When the gas-phase dissociative ionization e⁻ + TiF(OH) → Ti(OH) + F⁺ + 2 e⁻ is calculated with PBE0-D3(BJ)//ωB97X-D3(BJ) (remark: not checked against measurements; a ground state's spin is unsure), the minimum energy thermochemically required for the reaction at 0 K is 23.86 eV.